Compound, Symmetry, System, Method, Remark, Isotropic ¹⁷O hyperfine coupling a [MHz], Axial ¹⁷O hyperfine coupling b (A∥ = a + 2b) [MHz]
monoclinic hafnia, No. 14, "carbon–tin complex (C_{O}–Sn_{Hf}), charge +1, spin 1/2, on the O site with 3 Hf at a mean 2.08 Å, about C1 symmetry, nucleus: O with 3 Hf at 2.10 to 2.16 Å, 2.72 Å from the atom with the most spin", r2SCAN on HSE06 geometries, this charge is never the stable one; in a test radical the isotropic part was over 25% off the all-electron value, -14.4, -5.78